First-principles data

formula, space group, system, theory, lattice parameter a [Å], unit-cell parameter c [Å], average distance from the dopant site to its 3 nearest neighbors [Å], relative variation of the volume per atom [%]
AlGaNAs, #160, "Sn substitutional on Al, 1 in 7", PBEsol, 3.566, 18.03, 2.571, 3.345